{"formula": "Pt7Al", "sg": "Fm-3m", "xc": "r²SCAN", "average DOS within approximately ±0.2 eV of the Fermi level [states/eV per atom]": 1.111}
{"formula": "tetragonal Zr5S4", "sg": "I4/m", "xc": "PBEsol", "average DOS within approximately ±0.2 eV of the Fermi level [states/eV per atom]": 0.722}
{"formula": "Zr2IrNi", "sg": "Amm2", "xc": "PBEsol", "average DOS within approximately ±0.2 eV of the Fermi level [states/eV per atom]": 0.774, "mean magnitude of the group velocity on the Fermi surface [10⁵ m/s]": 3.343}
{"formula": "tetragonal BaZn2Bi2", "sg": "I4/mmm", "xc": "WC", "average DOS within approximately ±0.2 eV of the Fermi level [states/eV per atom]": 0.271}
{"formula": "orthorhombic Ta3W3Mo2", "sg": "Cmm2", "xc": "LDA", "average DOS within approximately ±0.2 eV of the Fermi level [states/eV per atom]": 0.560}
{"formula": "trigonal PdAu3Sn6", "sg": "P3m1", "xc": "TASK", "remark": "doubtful: the average over energy may be far from the value at the Fermi level itself, and can even change the other way", "average DOS within approximately ±0.2 eV of the Fermi level [states/eV per atom]": 0.361}
{"formula": "trigonal TaMoSi2C4", "sg": "P3m1", "case": "at 6 GPa", "xc": "LDA", "average DOS within approximately ±0.2 eV of the Fermi level [states/eV per atom]": 0.390}
{"formula": "tetragonal AuGaTe2", "sg": "I4/mcm", "xc": "LDA", "average DOS within approximately ±0.2 eV of the Fermi level [states/eV per atom]": 0.581}
{"formula": "TiFe5", "sg": "F-43m", "xc": "r²SCAN", "remark": "doubtful", "average DOS within approximately ±0.2 eV of the Fermi level [states/eV per atom]": 0.399, "spin polarisation of the electronic states near the Fermi level [%]": -39.64, "arithmetic mean of the Voigt and Reuss shear moduli [GPa]": 94.24, "polycrystalline Young's modulus (Hill) [GPa]": 235.6, "elastic constant C11 [GPa]": 265.4, "elastic constant C12 [GPa]": 102.7}
{"formula": "orthorhombic RuNi3Ge2Si2", "sg": "Amm2", "case": "-1% uniaxial strain along [010]", "xc": "SG4", "average DOS within approximately ±0.2 eV of the Fermi level [states/eV per atom]": 0.221}
{"formula": "orthorhombic AgCu4PtSn2", "sg": "Pmm2", "case": "on the lattice of AgCu4NiSn2", "xc": "r²SCAN", "average DOS within approximately ±0.2 eV of the Fermi level [states/eV per atom]": 0.285}
{"formula": "tetragonal HfTiRh6", "sg": "P4/mmm", "case": "+1.2% biaxial strain in the (001) plane", "xc": "r²SCAN+SOC", "average DOS within approximately ±0.2 eV of the Fermi level [states/eV per atom]": 0.876}